- GaNbMn2(001) (Cmcm): r2SCAN meta-GGA work function 4.51 eV
- Pt2YB(11-22) (P6222): r2SCAN meta-GGA work function 4.11 eV
- GaInTi3B4(010) (Pmn21): DFT (PBEsol) work function 4.24 eV
- NiFeSb6(100) (Pn-3), nonmagnetic calculation: r2SCAN meta-GGA work function 4.59 eV
- GaFeNb4(111) (P4/mcc): r2SCAN meta-GGA work function 4.07 eV
- AlPtNb(101) (Cmcm): r2SCAN meta-GGA work function 4.56 eV
- Ti2MoFe (Fm-3m), (331) surface: r2SCAN meta-GGA work function 4.16 eV
- half-Heusler NiZrSb(100), nonmagnetic calculation: r2SCAN meta-GGA work function 3.94 eV
- Cu2BaSi2(112) (I4/mmm): r2SCAN meta-GGA work function 3.37 eV
- AlOs4TaTiSc(113) (P4/mmm): DFT (PBEsol) work function 4.38 eV
- Zn2PtTa4(10-12) (P6/mmm): r2SCAN meta-GGA work function 4.15 eV
- CoWSi(010) (Ama2), nonmagnetic calculation: r2SCAN meta-GGA work function 4.84 eV